Simulation summary

| formula | symmetry | system | functional | remark | ⁹¹Zr dipolar hyperfine term T (A∥ = a_iso + 2T) [MHz] |
|---|---|---|---|---|---|
| monoclinic zirconia | P2₁/c | defect pair of interstitial oxygen and hydrogen in an interstitial position (Oᵢ–Hᵢ), charge 0, spin 1/2, about C1 symmetry, nucleus: Zr with 7 O at 2.04 to 2.30 Å, 2.22 Å from the atom with the most spin | HSE06 | this charge is never the stable one; the isotropic part lacks core polarization | 0.50 |
| HfZrO4 | Pc | vacancy of O, polar orthorhombic phase, Hf and Zr in alternate (001) planes, charge -1, spin 1/2, on the O site with 2 Hf and 2 Zr at a mean 2.19 Å, about C1 symmetry, nucleus: Zr with 6 O at 2.10 to 2.26 Å, 3.33 Å from the atom with the most spin | HSE06 | hardly checked against measurements for such a metal; the orbital term is left out, and may be large; the isotropic part lacks core polarization | -6.60 |
| tetragonal ZrSiO₄ (zirconium silicate) | I4₁/amd | missing zirconium atom (V(Zr)), charge -3, spin 1/2, about Cs symmetry, nucleus: Zr with 8 O at 2.13 to 2.28 Å, 4.59 Å from the atom with the most spin | HSE06 | this charge is never the stable one; the state is in doubt; the isotropic part lacks core polarization | -0.03 |
| alpha-alumina | - | zirconium on the aluminum site (Zr(Al)), charge 0, spin 1/2, about C1 symmetry, nucleus: Zr with 6 O at 1.99 to 2.19 Å, part of the defect and with the most spin | PBEsol on HSE06 geometries | hardly checked against measurements for such a metal; the orbital term is left out, and may be large; the isotropic part lacks core polarization | 27.9 |